First-principles data

Within MACE-MPA-0 (machine-learned potential), the point defect V_O⁰ in Ba1 Li3 Nb4 O12 (Im-3) (40 atoms per supercell, pure elements as reference) is found to have an E_form of 5.86 eV.
La6 Mg1 Sn1 (P4/mmm) was studied in LDA, where its density of states within about 0.4 eV of the Fermi energy equals 1.297 states/eV per atom.
Within r2SCAN, Ag6 Sn2 Sr1 (P4/mmm) is found to have a lattice parameter a of 4.662 Å and a unit cell dimension c of 9.142 Å.
Ir1 Mo1 Re2 Ta4 (Pmmm) was studied in HSE06, where its calculated bandgap equals 0.00 eV.
the Ag1 Pd2 Zn6 (10-10) surface (P-62m) (19.2 Å thick film) was studied in r2SCAN+SOC, where its density of states within about 0.2 eV of the Fermi energy equals 0.309 states/eV per atom.
the O8 Ru3 Sr2 (110) surface (C2/m) (10.8 Å thick film) was studied in r2SCAN, where its calculated bandgap equals 0.30 eV.
The point defect V_As⁰ (site 3 of 5) in As5 Ga1 In7 P3 (P1) (32 atoms per supercell, pure elements as reference) was studied in r2SCAN, where its E_form equals 2.83 eV.
Within r2SCAN, C8 Si5 Ti3 (R3m) (remark: doubtful: the cell is unstable against strain in DFT) is found to have a Voigt–Reuss–Hill shear modulus of 76.24 GPa, a Young's modulus (Voigt–Reuss–Hill average) of 203.0 GPa, a single-crystal elastic constant C11 of 394.7 GPa, a single-crystal elastic constant C12 of 108.2 GPa, a single-crystal elastic constant C13 of 89.21 GPa and a single-crystal elastic constant C33 of 441.2 GPa.
Within optPBE-vdW, a neutral Sn-on-Si antisite (4-fold site) in Sn3GeSi2N8 (R3m) (28-atom cell, from the pure elements) is found to have an E_form of 2.01 eV.
Within r2SCAN+rVV10, the Fe1 Ni2 (110) surface (I4/mmm) (5.2 Å thick film) is found to have a density of states within about 0.2 eV of the Fermi energy of 0.940 states/eV per atom, a spin polarization near the Fermi level of -72.01 % and a largest on-site spin moment of 3.213 μB.
MgLa2Zn4Si3 (P-4m2) was studied in r2SCAN-L, where its enthalpy of formation equals -0.43 eV atom⁻¹.
The point defect Al_Mn (site 2 of 2) in α-MnMoO₄ (25% Al substitution) was studied in HSE06 (remark: not the ground state), where its calculated widest band gap in the vicinity of the Fermi level equals 1.247 eV, its calculated highest occupied to lowest unoccupied eigenvalue gap equals 1.167 eV, its total spin magnetic moment of the cell equals 16 μB and its largest on-site spin moment equals 4.533 μB.
Within r2SCAN, the point defect V_Y⁰ in Ga2 Mg3 Pd1 Y3 (P31m) (27 atoms per supercell, pure elements as reference) is found to have an E_form of 3.58 eV.
A nanosheet of ordered AuBr₀.₅I₀.₅ (P4₂cm) (2-layer) was studied in r2SCAN+D3(BJ), where its mean nearest-neighbour distance equals 2.524 Å, its vertical distance between the top and bottom atoms equals 10.82 Å and its mean interlayer spacing ⟨d⟩ equals 6.674 Å.
Within r2SCAN+rVV10, orthorhombic CuGeO3 (Pmma) is found to have a total magnetic moment per atom of 0.20 μB/atom.
Within r2SCAN, Al2 As2 In2 P1 Sb1 (Cm) is found to have a mixing energy relative to In₂Al₂P₃Sb and In₂Al₂As₃Sb in the Cm structure of 1.399 meV atom⁻¹.
Hf2 Pt2 Se5 Te3 (Pm) was studied in r2SCAN+D3(BJ), where its density of states within about 0.4 eV of the Fermi energy equals 0.197 states/eV per atom.
Within r2SCAN, Co1 Ga2 (Fddd) is found to have an enthalpy of formation of -0.15 eV atom⁻¹.
the As1 Cr2 (100) surface (P4/nmm) (5.2 Å thick film) was studied in PBEsol (remark: doubtful), where its mean nearest-neighbour distance equals 2.400 Å, its separation of the film's two opposite outermost atomic planes equals 3.767 Å and its shortest interatomic contact equals 2.369 Å.
Within PET-OMat-S (machine-learned potential), the Ag1 Cu2 Pt1 (110) surface (P4/mmm) (3.9 Å thick film) is found to have a surface energy γ of 1.46 J/m^2.
The point defect V_Si⁰ (site 4 of 4) in Cr1 P4 Si4 (P1) (periodic cell with 36 atoms) was studied in PBEsol, where its density of states within about 0.4 eV of the Fermi energy equals 0.301 states/eV per atom, its spin polarization near the Fermi level equals -35.76 %, its total spin magnetic moment of the cell equals 8.426 μB and its largest on-site spin moment equals 2.363 μB.
Within SevenNet-0 (machine-learned potential), the point defect U_Ni⁰ in Al1 Ni4 U1 (F-43m) (24 atoms per supercell, pure elements as reference) is found to have an E_form of 1.10 eV.
the Hf1 N4 Ti1 Zr2 (11-20) surface (P-6m2) (6.2 Å thick film) was studied in optB88-vdW (remark: doubtful: it includes the strain energy of another functional's geometry), where its surface energy γ equals 2.67 J/m^2.
RuPt (R-3m) was studied in WC, where its density of states within about 0.4 eV of the Fermi energy equals 1.331 states/eV per atom.